DFT results

The recoil ejection of ZnBr from the surface of rearranged form of amorphous InGaZnO4 with OH, then modified (OH replaced by Br: 6.9 per nm²) (kick along the outward normal to the group ZnBr as a whole with ligands that it shared with its neighbours, which has 2 Zn-O, 1 Zn-Br, 1 Br-In and 1 Br-Zn bonds to the surface and whose Zn lies 1.66 Å below the highest atom, 1.16 nm² cell at 0 K, one trajectory after a recoil of 4.775 eV, the departing fragment being the kicked atoms with any ligands that hung on them, less any that have broken away) was studied in r²SCAN molecular dynamics (remark: may be off, as the trajectory didn't conserve energy well; a learned potential made the glass), where its greatest force pulling the departing fragment back equals 2.47 eV/Å and its height gained by the departing fragment at the maximum pull-back force equals 0.63 Å.